| compound | space group | system | method | remark | result |
|---|---|---|---|---|---|
| sanmartinite (zinc tungstate) | - | Co on the Zn site (CoZn), 1/8 substitution | r²SCAN+rVV10 | - | total spin moment ms of the cell 3 μ_B; max. atomic spin moment ms 2.616 μ_B |
| CdMgSSe | Pmc21 | P on the S site (PS), 1/8 substitution | PBEsol | - | total spin moment ms of the cell 1 μ_B; max. atomic spin moment ms 0.375 μ_B |
| SrWO4 (strontium tungstate) | C2/c | Pt on the W site (PtW), 1/4 substitution | AM05+U | doubtful: the moment doesn't fit the electron count, so bands are partly filled on this k-mesh | total spin moment ms of the cell 1.875 μ_B; max. atomic spin moment ms 0.600 μ_B |
| ClHMnO | Cmc21 | Fe on the Mn site (FeMn), 1/8 substitution | r²SCAN+rVV10 | - | total spin moment ms of the cell 1 μ_B; max. atomic spin moment ms 4.378 μ_B |
| chalcopyrite ZnGeAs2 | I-42d | Ni substituting for Zn, 10% Ni | PBEsol | doubtful | total spin moment ms of the cell 0.260 μ_B; max. atomic spin moment ms 0.094 μ_B |
| alpha′-gallium(III) sulfide | Cc | Li on the Ga site (LiGa) (site 1 of 2), 1/24 substitution | r2SCAN | doubtful: the moment doesn't fit the electron count, so bands are partly filled on this k-mesh | total spin moment ms of the cell 1 μ_B; max. atomic spin moment ms 0.443 μ_B |
| kesterite-type Cu2GeTe4Zn | - | Nb on the Cu site (NbCu) (site 2 of 2), 1/8 substitution | LDA | doubtful: the moment doesn't fit the electron count, so bands are partly filled on this k-mesh | total spin moment ms of the cell 0.672 μ_B; max. atomic spin moment ms 0.432 μ_B |
| Cd6MgTe7 | R3m | vanadium on the Cd site (site 1 of 6), 1/18 substitution | PBEsol | doubtful: the moment doesn't fit the electron count, so bands are partly filled on this k-mesh | total spin moment ms of the cell 2.778 μ_B; max. atomic spin moment ms 2.421 μ_B |
| Ga6P5Sb | P3m1 | Sn on the Ga site (SnGa) (site 2 of 6), 1/24 substitution | PBEsol | doubtful | total spin moment ms of the cell 0.489 μ_B; max. atomic spin moment ms 0.033 μ_B |
| β-cobalt sulfate | - | neutral antisite Co on the S sublattice (CoS), 48-atom host supercell | PBEsol | not the ground state; doubtful | total spin moment ms of the cell 21 μ_B; max. atomic spin moment ms 2.533 μ_B |
| wurtzite MgSe | P63mc | Ag substituting for Mg, 1 in 24 | r2SCAN | - | total spin moment ms of the cell 1 μ_B; max. atomic spin moment ms 0.283 μ_B |
| KVCl6 | F-43m | neutral Cl vacancy, 32-atom cell | PBEsol | - | total spin moment ms of the cell 1 μ_B; max. atomic spin moment ms 0.359 μ_B |
| chalcopyrite silver indium sulfide | I-42d | vanadium on the Ag site, 10% V doping | r²SCAN+D3(BJ) | doubtful: the moment doesn't fit the electron count, so bands are partly filled on this k-mesh | total spin moment ms of the cell 3.729 μ_B; max. atomic spin moment ms 2.635 μ_B |
| AlGa3O8Zn2 | R-3m | neutral antisite Zn on the Ga sublattice (ZnGa), 28-atom host supercell | PBEsol | - | total spin moment ms of the cell 0.998 μ_B; max. atomic spin moment ms 0.134 μ_B |
| CuBiW2O8 | P1 | V substituting for W (site 2 of 2), 1 in 8 | PBEsol | - | total spin moment ms of the cell 1 μ_B; max. atomic spin moment ms 0.197 μ_B |
| InSiTe3 | P-31m | Rh on the Si site (RhSi), 1/6 substitution | LDA | doubtful | total spin moment ms of the cell 0.001 μ_B; max. atomic spin moment ms 0.000 μ_B |
| RbCaH3 | Pm-3m | Y substituting for Ca, 25% Y | N12-SX | doubtful | total spin moment ms of the cell 0.250 μ_B; max. atomic spin moment ms 0.098 μ_B |
| AlAsGa5N5 | P3 | neutral N vacancy (VN) (site 3 of 3), 36-atom host supercell | LDA | - | total spin moment ms of the cell 0.923 μ_B; max. atomic spin moment ms 0.188 μ_B |
| Cd3MgS2Se2 | Fmm2 | As on the S site (AsS), 1/8 substitution | r²SCAN+rVV10 | - | total spin moment ms of the cell 1 μ_B; max. atomic spin moment ms 0.388 μ_B |
| CsIO3 (cesium iodate) | R3m | Si on the I site (SiI), 14.3% Si-doped, under -1.6% (0001) epitaxial strain | PBEsol+D3 | doubtful | total spin moment ms of the cell 0.410 μ_B; max. atomic spin moment ms 0.060 μ_B |
| F6MoNi | R-3 | neutral antisite Mo on the Ni sublattice (MoNi), 32-atom host supercell | r2SCAN | - | total spin moment ms of the cell 0.000 μ_B |
| GaIn2PSb2 | P3m1 | neutral antisite Ga on the P sublattice (GaP), 24-atom host supercell | PBEsol | doubtful: the moment doesn't fit the electron count, so bands are partly filled on this k-mesh | total spin moment ms of the cell 0.615 μ_B; max. atomic spin moment ms 0.058 μ_B |
| double perovskite strontium nickel tungstate | I4/m | Cu on the Ni site (CuNi), 1/4 substitution | PBEsol | doubtful: the cell isn't fully relaxed | total spin moment ms of the cell 5.005 μ_B; max. atomic spin moment ms 1.566 μ_B |
| MnSeO4 (manganese selenate) | Pnma | N on the O site (NO) (2-fold site), 6.25% N doping | PBEsol | not the ground state | total spin moment ms of the cell 19 μ_B; max. atomic spin moment ms 4.154 μ_B |
| LN-type zinc metatitanate | - | vanadium on the Ti site, 1/8 substitution | r2SCAN | - | total spin moment ms of the cell 1 μ_B; max. atomic spin moment ms 0.851 μ_B |
| Br4STl6 | P4/mnc | Cd on the Tl site (CdTl) (site 1 of 2), 1/24 substitution | PBEsol | doubtful | total spin moment ms of the cell 0.500 μ_B; max. atomic spin moment ms 0.107 μ_B |
| Cd3Mg3Se4Te2 | P3m1 | neutral antisite Mg on the Se sublattice (MgSe) (site 2 of 4), 48-atom host supercell | LDA | doubtful | total spin moment ms of the cell 0.202 μ_B; max. atomic spin moment ms 0.007 μ_B |
| CaAl2O4 (monocalcium aluminate) | P21/m | Ni on the Ca site (NiCa), 1/4 substitution | r²SCAN+rVV10 | - | total spin moment ms of the cell 2 μ_B; max. atomic spin moment ms 1.660 μ_B |
| In7GaP7Sb | Cm | neutral In vacancy (site 5 of 7), 32-atom cell | HSE06 | doubtful: the moment doesn't fit the electron count, so bands are partly filled on this k-mesh | total spin moment ms of the cell 1.501 μ_B; max. atomic spin moment ms 0.380 μ_B |
| C2CsNa | Pbcm | neutral interstitial H (H_i), 32-atom host supercell | r²SCAN+D3(BJ) | - | total spin moment ms of the cell 1 μ_B; max. atomic spin moment ms 0.069 μ_B |
| Ag2KO4V | I-42m | neutral antisite vanadium on the Ag sublattice, 32-atom host supercell | r²SCAN+rVV10 | - | total spin moment ms of the cell 3.926 μ_B; max. atomic spin moment ms 1.686 μ_B |
| As3Ga4In3P4 | R3m | Sn on the P site (SnP) (next to 4 In), 1/12 substitution | PBEsol | doubtful: it relaxed to a cell whose proportions differ from the given one's by over 8% | total spin moment ms of the cell 0.551 μ_B; max. atomic spin moment ms 0.065 μ_B |